First-principles data

Q: What does r²SCAN give for YAcO₂S [#99]?
A: The mean Bader basin volume (Y) is 14.5 Å³, the mean Bader basin volume (Ac) is 23.3 Å³, the mean Bader basin volume (O) is 16.4 Å³ and the mean Bader basin volume (S) is 36.4 Å³.